With GGA-PBEsol, we obtain for CrNb5 [P4/mmm] a calculated energy gap of 0.0 eV.
With HSE06+D3, we obtain for Hf3ZrS8 [R-3m] (+1.2% uniaxial strain along [1-100]) a calculated energy gap of 1.8 eV.